Al₃GaMg₂O₈ in No. 8, neutral v_{O} defect (site 1 of 8), 28-atom simulation cell, with respect to the elemental phases by DFT (PBE) (remark: doubtful: it includes the strain energy of another functional's geometry) → E_form 6.22 eV